Calculated properties

Q: What does r²SCAN+rVV10 give for P63/mmc ZrNi3(10-10) on Ibam SiS2(110)?
A: The shortest interfacial contact distance is 2.07 Å and the interfacial dipole is -0.35 eV.